Calculated properties

Compound & System & Theory & Remark & N 1s core-level binding energy shift relative to substitutional N on the O site in charge state -1 [eV] \\
\hline
m-hafnium dioxide & Nb$_{Hf}$–N$_{i}$, charge +2, atom: N with 2 O at 1.44 to 1.49 Å, 1 Nb at 2.07 Å and 1 Hf at 2.60 Å, part of the defect & PBEsol ΔSCF on r2SCAN geometries & such values missed their lab check & 5.98 \\